Simulation summary

| Crystal | Space group | System | Functional | Remark | Result |
|---|---|---|---|---|---|
| orthorhombic Zn5Sc6Si | No. 65 | (010)-oriented surface, 21.0 Å film | HISS | - | workfunction 4.1 eV |
| rhombohedral ZnPt2Rh | No. 166 | - | r²SCAN+D3(BJ) | - | DOS near E_F (about ±0.2 eV) 0.691 states/eV per atom; mean Fermi velocity ⟨v_F⟩ 4.663 10⁵ m/s; spin polarization near the Fermi level -13.03 %; highest spin moment of any atom 1.026 μ_B |
| CaRuO4 | I41 | - | DFT-HSE06 | doubtful | calculated largest gap near E_F 2.047 eV |
| cubic Zn2PtCo | No. 225 | (110)-oriented surface, 10.4 Å film | PET-OMat-S (machine-learned potential) | - | surface formation energy 1.4 J/m^2 |
| B-type Sc2O3 | C2/m | V substituting for Sc (site 3 of 3), 1 in 12 | LAK | - | total spin magnetic moment of the cell 2 μ_B; highest spin moment of any atom 1.806 μ_B |
| monoclinic CrSc2F8 | No. 12 | (110)-oriented surface, 10.2 Å film | PBEsol+U | doubtful: it includes the strain energy of another functional's geometry | surface formation energy 0.6 J/m^2 |
| monoclinic Co11Fe | No. 5 | - | DFT-PBEsol | - | DOS near E_F (about ±0.4 eV) 1.090 states/eV per atom; spin polarization near the Fermi level -37.52 %; highest spin moment of any atom 2.467 μ_B |
| cubic PbScBa2O6 | No. 225 | neutral Sc monovacancy, 40-atom cell, from the pure elements | PET-OMAD-S (machine-learned potential) | - | E_f 14.0 eV |
| tetragonal ZnRu2Cr | No. 123 | (110)-oriented surface, 4.1 Å film | HISS | - | calculated E_g 0.0 eV |
| PdZrAs2 | P4/nmm | (101) surface, 14.2 Å film | MS-PBEl | - | DOS near E_F (about ±0.2 eV) 0.487 states/eV per atom |
| orthorhombic CaSeO4 | No. 64 | F dopant on an O site (site 1 of 3), 1 in 16 | SevenNet-0 (machine-learned potential) | - | substitutional energy -1.0 eV |
| Pb3Sn2SSe4 | I4/mmm | (100) surface, 4.2 Å film | DFT-r2SCAN | - | electron affinity 3.3 eV |